Calculated properties

Calculations on the Os + Bi system (two neutral atoms in free space) (lowest electronic state found, spin-unrestricted) with scalar-relativistic ωB97M-V (remark: unlike r2SCAN's) yield a net number of unpaired spins (0.45 Å apart) of 3.
With HSE06 on r²SCAN geometries, we obtain for an In atom (bonded to 5 O; 3.65 Å from the defect) at interstitial H (charge +1; as a hydroxyl; nearest metals Ga at 2.6 Å, In at 2.8 Å, Ga at 2.9 Å, Zn at 3.0 Å and Zn at 3.4 Å) in amorphous InGaZnO4 with a low mass density of 4.75 g cm⁻³ (remark: such values missed their lab check, which had only other elements; a learned potential made the glass; the sign means little, as η is near 1) a quadrupole coupling C_Q of ¹¹⁵In of 284 MHz.
With DLPNO-CCSD(T)/CBS//B3LYP-D4 plus ωB97M-V/SMD solvation, we obtain for the splitting of Ge(OH)3-OH at its Ge-O bond by HF with water as the solvent (3 further explicit waters, etchant at 1 mol/L, associative path) (remark: this method missed its lab check; the change with temperature is unreliable) a log10 of the Eyring rate per bond in s⁻¹ (80 °C, 1 mol/L of etchant) of 3.6.
Calculations on CCHCHCCHC adsorbed on Rh(111) precovered with 6.0 O per nm² (1.01 nm² cell) with RPBE//rev-vdW-DF2 (remark: the same calculation in rev-vdW-DF2 missed its lab check on clean surfaces) yield a formation energy (against CH4(g) and H2(g)) of 9.37 eV and a change in adsorption energy from the clean surface (positive if weaker) of 1.04 eV.
With ωB97X-D3(BJ), we obtain for the gas-phase reaction of Ru(CO)4 with CH4 giving the oxidative-addition product RuH(CH3)(CO)4 a Hirshfeld charge on the Ru in the product of 0.24 e.
Calculations on cyclo[CH2CH2CH2CH2CH2] adsorbed on Ru(0001) with detailed balance with unit sticking on rev-vdW-DF2 (remark: this method missed its lab check on binding energies) yield a log10 of the desorption rate constant in s⁻¹ (200 °C) of 9.5, a log10 of the desorption rate constant in s⁻¹ (300 °C) of 10.7 and a log10 of the desorption rate constant in s⁻¹ (400 °C) of 11.4.
Calculations on calcium- and tin-codoped wurtzite GaN, with 25% and 25% of cation sites occupied, respectively (stress-free, one quasi-random Ga24Ca12Sn12N48 cell) with DFT (r2SCAN) (remark: not checked against measurements) yield a lattice constant a of 3.423 Å and a lattice constant c of 5.432 Å.
Calculations on the reaction Si-C + HF → Si-F + H-C of one molecule with one Si-C bond in hydrogenated amorphous silicon carbide (a-SiC:H, 42 at.% H, Si40C44H60 cell) (at one 1.9 Å bond picked for a low transition state, with the attacked Si bonded to 4 C, and the leaving C to 4 Si at angles of 86°, 121° and 122° to the bond) with r²SCAN+rVV10 (remark: the glass is a bond-switching model) yield a zero-point correction to the energy of the molecule beside the bond before it reacts (relative to the free gas and the empty glass) of 0.05 eV, a zero-point correction to the transition-state energy (relative to the free gas and the empty glass) of -0.02 eV and a zero-point correction to the reaction energy (from the free gas and the empty glass) of 0.10 eV.
With rev-vdW-DF2, we obtain for the band of the symmetric Si-O stretch of O bonded to C and Si (mixed with the skeletal bend at Si bonded to C and three O; the higher in wavenumber of 2 such; one mode per cell) at the reacting site after the step O-H* + SiPh(OMe)3 → O-SiPh(OMe)2* + MeOH on α-cristobalite SiO2(101) slab bearing 4.9 single silanols (≡Si-OH) per square nanometer of surface (1.6 nm² cell) (remark: not checked against measurements; the product may have lower forms) an infrared intensity (per cell, field normal to the surface) of 30 km/mol.
With LAK on r²SCAN geometries, we obtain for an In atom (bonded to 5 O; 3.95 Å from the defect) at an O vacancy holding one H (charge +1; as H on metal; the missing O was bonded to 1 In, 2 Ga and 1 Zn; nearest metals Ga at 1.8 Å, In at 2.0 Å, Ga at 2.5 Å, Zn at 2.6 Å and Ga at 3.7 Å) in a-InGaZnO (In:Ga:Zn = 1:2:1) (remark: such values missed their lab check, which had only other elements; a learned potential made the glass) a quadrupole coupling C_Q of ¹¹⁵In of 285 MHz.
With rev-vdW-DF2, we obtain for the adsorbed acetylacetonato complex Zn(C2H5)(acac) on Co(0001) (acac: acetylacetonate) (remark: this method missed its lab check on binding energies; a bond is so stretched that an adsorbate may be little more than its pieces; some starts fell apart, so it may be short-lived) a harmonic free energy of adsorption at 10 Pa (200 °C) of -0.31 eV, a harmonic free energy of adsorption at 10 Pa (300 °C) of -0.01 eV and a harmonic free energy of adsorption at 10 Pa (400 °C) of 0.29 eV.
Calculations on an O atom (bonded to 2 In and 1 Ga; 3.05 Å from the defect) at interstitial H (charge +1; as a hydroxyl; nearest metals In at 2.7 Å, In at 2.7 Å, In at 2.8 Å, In at 3.2 Å and Ga at 3.4 Å) in a-InGaZnO (In:Ga:Zn = 2:1:1) with DFT (r2SCAN) (remark: not checked against measurements; a learned potential made the glass; without the cell's charged background, about 0.2 eV higher per unit of positive charge; with the core hole its sign may differ) yield an initial-state O 1s binding-energy shift (relative to its element's mean in the defect-free film) of 0.30 eV and an initial-state O 1s binding-energy shift (relative to the same atom without the defect) of 0.01 eV.